DFT results

crystal, space group, system, method, remark, energy of substitution [eV]
Pb₂STe, "R3̄m, #166", "Bi_Te center, sublattice concentration 1/7", SevenNet-0 (machine-learned potential), -, 1.2
Co₃Ni₂Si₁₀, "P1̄, #2", "Cu_Ni center, sublattice concentration 1/4", PET-OMat-S (machine-learned potential), -, 1.4
Ga5AlAs6, P3m1, "In substituting for Ga (site 3 of 5), 1 in 20", PET-OMat-S (machine-learned potential), -, 0.4
SnSiGe2, P3m1, "Sc substituting for Sn, 1 in 9", PET-OMat-S (machine-learned potential), -, 0.7
diamond cubic Si, Fd-3m, "Bi substituting for Si, 1 in 54", TPSS, doubtful: it includes the strain energy of another functional's geometry, 1.8
Cs2ReCl6, Fm-3m, "S substituting for Cl, 1 in 24", MACE-MPA-0 (machine-learned potential), -, 1.6
Pt2SSe3, P3m1, "Sb substituting for S, 1 in 4", r2SCAN+rVV10, doubtful: it includes the strain energy of another functional's geometry, 0.0
Al₄SSeTe₂, "Pm, #6", "P_S center, sublattice concentration 1/4", PET-OMat-S (machine-learned potential), -, 1.4
BaS₂Sn, "P2₁/c, #14", "Sr_Ba center, sublattice concentration 1/8", optB88-vdW, -, 0.1
hexagonal B₂Ti, -, "vanadium at the titanium position, sublattice concentration 1/8", DFT (PBE), doubtful: it includes the strain energy of another functional's geometry, 1.0
CoNi₃Si₄, "Pm, #6", "Mn_Co center, (100) biaxial strain ε∥ = +2% (ordered-cell indexing), 1 of 4 sublattice sites", DFT (PBEsol), -, 0.7
Si₄TaTi₃, "Pmmm, #47", "Zr_Ti center (site 2 of 3), sublattice concentration 1/12", DFT (r2SCAN), -, 0.1
AsCa₃Cl₃, "Pm3̄m, #221", "S_Cl center, sublattice concentration 1/12", MACE-MPA-0 (machine-learned potential), -, 1.0
BiInIr, "F4̄3m, #216", "Si_Bi center, sublattice concentration 1/8", SevenNet-l3i5 (machine-learned potential), -, 0.0
CdPbTi₂, "Pmmm, #47", "In_Cd center, sublattice concentration 1/8", DFT (LDA), doubtful: it includes the strain energy of another functional's geometry, -0.3
Ga₄SSe₂Te, "P3m1, #156", "Br_S center, sublattice concentration 1/4", DFT (LDA), doubtful: it includes the strain energy of another functional's geometry, 0.8
Pb₂S₂SnTe, "P3m1, #156", "Bi_S center (next to 6 Pb), sublattice concentration 1/8", DFT (PBE), doubtful, 1.9
Ge₆S₂SeTe₃, "P1, #1", "P_S center (site 1 of 2), sublattice concentration 1/4", MACE-MPA-0 (machine-learned potential), doubtful, 0.7
chalcopyrite As₂BeSn, "I4̄2d, #122", "Si_Sn center, sublattice concentration 1/8", PET-OMat-S (machine-learned potential), -, 0.1
Na3ScCl6, P21/c, "Ti substituting for Sc, 1 in 4", PET-OMat-S (machine-learned potential), -, 2.3
Bi₂Sb₂Se₃Te₃, -, "Br_Te center (site 2 of 3) in a sheet, sublattice concentration 1/6", DFT (PBE), doubtful: it includes the strain energy of another functional's geometry, -0.3
AgCuS, "Pnma, #62", "P_S center, sublattice concentration 1/8", DFT (r2SCAN), -, 0.6
Si₃Sn, "P4̄m2, #115", "As_Sn center, sublattice concentration 1/8", DFT (PBEsol), doubtful: it includes the strain energy of another functional's geometry, 0.1
TaGeSi, P3212, "Sn substituting for Ta, 1 in 9", PET-MAD-S 1.6 (machine-learned potential), -, 4.5